Simulation summary

When ScLiO2 [P63/mmc] is calculated with LDA, the lowest zone-center optical phonon frequency (negative if imaginary) is -150.0 cm^-1.